According to DFT-r2SCAN, LaPtPd2Ga2 [Cmmm] ((010)-plane biaxial strain: -3.6%) has a lattice strain perpendicular to the (010) planes of 3.391 %.
At the DFT-r2SCAN level, NiGeO3 [R-3] (in the NiTiO3 lattice) (remark: doubtful: two programs disagree under PBEsol) shows a calculated energy band gap of 2.68 eV.